Calculated properties

* ZrGeO4 [P4/nbm], +1% biaxial strain in the (001) plane: AK13 effective mass of electrons 1.51 m_e
* ordered Mg0.4Zn0.6Se0.6Te0.4 [R3m]: TM computed min. direct gap 0.745 eV
* niobium vanadium chloride (NbVCl6) [Fm-3m]: r²SCAN computed band-gap energy 0.0 eV
* Ti3ZrO8 [P-42m]: GGA-PBEsol ρ_calc 5.009 g/cm3, average nearest-neighbour interatomic distance 1.906 Å, a 4.847 Å, unit-cell edge length c 5.120 Å, average distance from the Ti site to its 4 nearest neighbors 1.900 Å